{"compound": "As₂Cd", "space_group": "I4₁22", "method": "the RPA on a reaction (on r2SCAN's orbitals)", "random-phase approximation (RPA) energy cost of separating out solid Cd [eV per Cd atom]": 0.34}